Calculations on LiNbO3-type TiNiO3 with PBEsol+DMFT (remark: not the ground state) yield a largest screened d-shell local moment in the paramagnetic phase of 1.847 μ_B and a largest instantaneous d-shell magnetic moment of 1.892 μ_B.